Calculated properties

compound	case	theory	molar reaction entropy Δ$_r$S at T = 298 K and p = 1 bar [J/(mol K)]	ZPE contribution to the enthalpy of reaction [kJ mol⁻¹]
gas-phase silylation Ti(N(CH3)2)2Cl2 + SiH4 → Ti(N(CH3)2)2(SiH3)Cl + HCl	-	ωB97X-D3(BJ)	9.3	-4.1
gas-phase ligand exchange Hf(N(CH3)2)4 + AlH3 → HfH(N(CH3)2)3 + AlH2(N(CH3)2)	-	ωB97X-D3(BJ)	7.0	8.5
gas-phase reaction Hf(CH3)2Cp2 + cyclo[OSiH2OSiH2OSiH2] → Hf(OSiH2OSiH2OSiH2CH3)(CH3)Cp2	second reactant: a molecular model of a siloxane ring of three Si; surface modeled: silica	ωB97X-D3(BJ)	-164.4	5.8
the gas-phase reaction Si(CH3)2(N(CH3)2)2 + Si(O)(OSiH3)2 → Si(CH3)2(N(CH3)2)(OSi(OSiH3)2(N(CH3)2))	second reactant: a molecular model of a silanone, which is an Si=O; surface modeled: silica	ωB97X-D3(BJ)	-208.1	10.7
metathesis reaction NbCl$_5$ + AlH$_3$ → NbHCl$_4$ + AlH$_2$Cl in the gas phase	-	ωB97X-D3(BJ)	27.9	6.5
gas-phase ligand-exchange pathway from SiCl(CH$_3$)$_3$ + SiH$_3$N(CH$_3$)$_2$ to Si(CH$_3$)$_3$(N(CH$_3$)$_2$) + SiH$_3$Cl	-	ωB97X-D3(BJ)	-7.1	-0.7
gas-phase ligand exchange Ni(CH2CHCH2)Cp + AlI3 → NiCpI + Al(CH2CHCH2)I2	-	ωB97X-D3(BJ)	34.9	-3.2
vapor-phase abstraction reaction of SiF$_4$ with hydrogen atoms producing SiF$_3$ and HF	-	ωB97X-D3(BJ)	58.3	13.6
protonolysis reaction NbF$_5$(g) + HCl(g) → NbClF$_4$(g) + HF(g)	-	ωB97X-D3(BJ)	5.9	4.3
the gas-phase protolysis NbI5 + HCl → NbClI4 + HI	-	ωB97X-D3(BJ)	9.2	-1.9
gas-phase reaction HfCp2Cl2 + B(OH)(OSiH3)2 → Hf(OB(OSiH3)2)Cp2Cl + HCl	second reactant: a molecular model of boron's hydroxyl; surface modeled: silica	ωB97X-D3(BJ)	-33.5	-13.1
homogeneous gas reaction RhCl(PF3)2 + SiCl3 → Rh(PF3)2 + SiCl4 (abstraction route)	-	ωB97X-D3(BJ)	-12.3	-0.8
gas-phase ligand exchange InCp + AlCl3 → InCl + AlCpCl2	-	ωB97X-D3(BJ)	13.6	2.4
protonolysis reaction Ti(CH$_3$)Cl$_3$(g) + HCl(g) → TiCl$_4$(g) + CH$_4$(g)	-	ωB97X-D3(BJ)	-22.5	11.9
the gas-phase abstraction Sc(MeCp)3 + H → Sc(cyclo[C(CH2)CHCHCHCH])(MeCp)2 + H2	-	ωB97X-D3(BJ)	17.3	-7.5
the gas-phase silylation Ir(C2H4)2Cp + SiH4 → Ir(C2H4)2(SiH3) + CpH	-	ωB97X-D3(BJ)	43.9	1.4